Simulation summary

Cs2CaICl3 (space group Immm) | DFT-LDA (remark: doubtful: it includes the strain energy of another functional's geometry) | ΔE_mix vs. I4/mmm Cs2CaI4 and I4/mmm Cs2CaCl4: 67.83 meV per atom
Cs2CaI2Cl2 (space group I4/mmm) | r2SCAN+D3(BJ) (remark: doubtful: the cell and its end members may not have kept one structure) | ΔE_mix vs. I4/mmm Cs2CaI4 and I4/mmm Cs2CaCl4: 84.08 meV per atom